- Al₂GaSe₂S, ultrathin sheet: LDA ionization energy 6.00 eV